First-principles data

Crystal	System	Theory	Remark	Result
aqueous cleavage of the Si-O bond of Si(C(CH3)3)(CH3)2-OSiH3 (a cluster model of a silylated oxide or low-k film) by F⁻	3 further explicit waters, etchant at 1 mol/L, an alternative to the lowest path found, direct path with no adduct	r²SCAN-D4/SMD//B3LYP-D4	this method missed its lab check	ΔG‡(25 °C, largest rise from reactants or any earlier minimum) 109.9 kJ mol⁻¹
aqueous reaction of the OH⁻ ion with Ti(OH)₃–OSi(OH)₃ (a molecular model of titanium silicate) to cleave the Ti–O linkage	3 further explicit waters, etchant at 1 mol/L, hydrolysis	LC-ωPBE-D3(BJ)/SMD//B3LYP-D4	this method missed its lab check; the vibrations don't confirm a saddle; the metal has fewer neighbors than in many solids, so may react far more easily than its film; the metal may hold too few waters; ωB97M-V's barriers on metals are below measured ones; forms with a further bridge, which can be much lower, were left out	ΔG‡(25 °C, largest rise from reactants or any earlier minimum) 34.3 kJ mol⁻¹; decadic logarithm of the Eyring–Polanyi rate per bond in s⁻¹ at 25 °C with etchant at 1 mol dm⁻³ 6.8
Si–Si bond rupture in aqueous medium with HF₂⁻ as the etching species (silicon represented by the cluster Si(SiH₃)F₂–SiH₃)	1 further explicit water, etchant at 1 mol/L, associative path	DLPNO-CCSD(T)/CBS//B3LYP-D4 plus ωB97M-V/SMD solvation	this method missed its lab check; with so few waters the barrier may be far off	ΔG‡(25 °C, largest rise from reactants or any earlier minimum) 58.4 kJ mol⁻¹; decadic logarithm of the Eyring–Polanyi rate per bond in s⁻¹ at 25 °C with etchant at 1 mol dm⁻³ 2.6
the aqueous cleavage of the Sn-O bond of Sn(OH)3-OSn(OH)3 (a cluster model of SnO2) by H3PO4	1 further explicit water, etchant at 1 mol/L, an alternative to the lowest path found, a path on which the metal first binds the new group	r²SCAN-D4/SMD//B3LYP-D4	this method missed its lab check; the metal has fewer neighbors than in many solids, so may react far more easily than its film; the metal may hold too few waters; ωB97M-V's barriers on metals are below measured ones; forms with a further bridge, which can be much lower, were left out	ΔG‡(25 °C, largest rise from reactants or any earlier minimum) 48.7 kJ mol⁻¹
V–O bond cleavage in VO(OH)₂-OVO(OH)₂ (a cluster model of V₂O₅) by HF₂⁻ in aqueous solution	3 further explicit waters, etchant at 1 mol/L, an alternative to the lowest path found, a path on which the metal first binds the new group	LC-ωPBE-D3(BJ)/SMD//B3LYP-D4	this method missed its lab check; the metal has fewer neighbors than in many solids, so may react far more easily than its film; the metal may hold too few waters; ωB97M-V's barriers on metals are below measured ones; forms with a further bridge, which can be much lower, were left out	ΔG‡(25 °C, largest rise from reactants or any earlier minimum) 35.9 kJ mol⁻¹
Si–Ge bond oxidation in Si(GeH₃)₃-GeH₃ (SiGe cluster model) by aqueous H₂SO₅	3 further explicit waters, etchant at 1 mol/L, its parts already together, one-step oxidation	r²SCAN-D4/SMD//B3LYP-D4	this method missed its lab check; ωB97M-V's barriers for Ge and SiGe are far above those from measured etch rates	ΔG‡(25 °C, largest rise from reactants or any earlier minimum) 85.8 kJ mol⁻¹; log10(k_Eyring/s⁻¹) per bond at 25 °C with 1 mol/L pre-associated etchant -2.2
aqueous H₂O₂ oxidation, with NH₃ participating, of the Ge–Si bond in a cluster mimicking SiGe (GeH(SiH₃)(OH)-SiH₃)	3 further explicit waters, etchant at 1 mol/L, its parts already together, multistep oxidation	PBE0-D3(BJ)/SMD//B3LYP-D4	this method missed its lab check; ωB97M-V's barriers for Ge and SiGe are far above those from measured etch rates	ΔG‡(25 °C, largest rise from reactants or any earlier minimum) 59.0 kJ mol⁻¹; log10(k_Eyring/s⁻¹) per bond at 25 °C with 1 mol/L pre-associated etchant 2.5
aqueous oxidation of the Si-Si bond of SiF3-SiH2PH2 (a cluster model of phosphorus-doped silicon) by peracetic acid	3 further explicit waters, etchant at 1 mol/L, multistep oxidation	ωB97M-V/C-PCM//B3LYP-D4	this method missed its lab check	ΔG‡(25 °C, largest rise from reactants or any earlier minimum) 69.1 kJ mol⁻¹; decadic logarithm of the Eyring–Polanyi rate per bond in s⁻¹ at 25 °C with etchant at 1 mol dm⁻³ 0.7
Si–Br bond scission by OH⁻(aq) in the Si(SiH₃)₃–Br cluster representing a halogen-etched Si surface	6 further explicit waters, etchant at 1 mol/L, an alternative to the lowest path found, associative path	ωB97M-V/SMD//B3LYP-D4	this method missed its lab check; rough, as a constrained structure stands in for a saddle	ΔG‡(25 °C, largest rise from reactants or any earlier minimum) 35.3 kJ mol⁻¹
water attack on cluster-modeled SiBN (SiF₃-NHBH₂) with Si-N bond rupture in aqueous solution	3 further explicit waters, in pure water, an alternative to the lowest path found, associative path	r²SCAN-D4/SMD//B3LYP-D4	this method missed its lab check; rough, as a constrained structure stands in for a saddle; a structure keeps a stray imaginary mode; ωB97M-V's Si-N barriers are far below those from measured etch rates	ΔG‡(25 °C, largest rise from reactants or any earlier minimum) 41.3 kJ mol⁻¹
Si–H bond breaking in the silicon cluster model Si(SiH₃)(OH)₂–H by the OH⁻ anion and N(CH₃)₄⁺ cation in aqueous solution	3 further explicit waters, etchant at 1 mol/L, its parts already together, associative path	r²SCAN-D4/SMD//B3LYP-D4	this method missed its lab check	ΔG‡(25 °C, largest rise from reactants or any earlier minimum) 44.7 kJ mol⁻¹; log10(k_Eyring/s⁻¹) per bond at 25 °C with 1 mol/L pre-associated etchant 5.0
Ge–Si bond cleavage in GeH₂(SiH₃)-SiH₃ (a cluster model of SiGe) by HF₂⁻ in aqueous solution	no further explicit waters, etchant at 1 mol/L, an alternative to the lowest path found, associative path	ωB97M-V/SMD//B3LYP-D4	this method missed its lab check; with so few waters the barrier may be far off; ωB97M-V's barriers for Ge and SiGe are far above those from measured etch rates	ΔG‡(25 °C, largest rise from reactants or any earlier minimum) 145.0 kJ mol⁻¹
aqueous-phase scission of the Si-O linkage by H₃PO₄ in the Si(CH₃)(OH)₂-OSiH₃ cluster representing a low-κ SiCOH dielectric	no further explicit waters, etchant at 1 mol/L, direct path with no adduct	LC-ωPBE-D3(BJ)/SMD//B3LYP-D4	this method missed its lab check	ΔG‡(25 °C, largest rise from reactants or any earlier minimum) 96.5 kJ mol⁻¹; decadic logarithm of the Eyring–Polanyi rate per bond in s⁻¹ at 25 °C with etchant at 1 mol dm⁻³ -4.1
aqueous cleavage of the Si-O bond of Si(OH)3-OH by water (helped by NH4⁺)	3 further explicit waters, etchant at 1 mol/L, associative path	ωB97M-V/C-PCM//B3LYP-D4	this method missed its lab check	ΔG‡(25 °C, largest rise from reactants or any earlier minimum) 101.4 kJ mol⁻¹; decadic logarithm of the Eyring–Polanyi rate per bond in s⁻¹ at 25 °C with etchant at 1 mol dm⁻³ -5.0
the aqueous cleavage of the Si-H bond of Si-H at a corner of a ten-atom cage cut from silicon and capped with H, as on a (111) face (a cluster model of silicon) by water (helped by H3PO4)	3 further explicit waters, etchant at 1 mol/L, an alternative to the lowest path found, direct path with no adduct	ωB97M-V/SMD//B3LYP-D4	this method missed its lab check	ΔG‡(25 °C, largest rise from reactants or any earlier minimum) 166.7 kJ mol⁻¹
wet HF etch of the Si-O bond in Si(C₂H₅)(CH₃)₂-OSiH₃, a cluster representing a silylated oxide or low-k film	3 further explicit waters, etchant at 1 mol/L, direct path with no adduct	ωB97M-V/SMD//B3LYP-D4	this method missed its lab check	ΔG‡(25 °C, largest rise from reactants or any earlier minimum) 105.2 kJ mol⁻¹; decadic logarithm of the Eyring–Polanyi rate per bond in s⁻¹ at 25 °C with etchant at 1 mol dm⁻³ -5.6; log_10 of the second-order transition-state theory rate constant per bond in M⁻¹ s⁻¹ (25 °C, dilute limit) -5.6